| crystal | case | functional | remark | result |
|---|---|---|---|---|
| O vacancy near the interface of a nitrogen-treated SiO₂ layer on Si(001) | distance to interface 1 = 4.0 Å, in a-SiO₂, Si coordination number 2 | HISS | one site in one model; one charge is only metastable; the same calculation in HSE06 missed its lab check | thermodynamic transition level ε(+2/0) relative to the Si valence band maximum -0.60 eV; thermodynamic transition level ε(+1/0) relative to the Si valence band maximum -1.55 eV |
| interstitial Si near the interface of HfO2/SiO2 on Si(001) | 2.6 Å into the amorphous SiO2 from interface 1, the upper (001) face of Si against SiO2, bonded to 2 O at charge +2, bonded to 1 O + 2 Si at charge -2 | TASK | one site in one model; one charge is only metastable; includes a wider rearrangement of the stack; the defect moves or rebonds away from this site; the same calculation in HSE06 missed its lab check | thermodynamic transition level ε(+1/0) relative to the Si valence band maximum -1.17 eV; thermodynamic transition level ε(0/-1) relative to the Si valence band maximum 1.30 eV |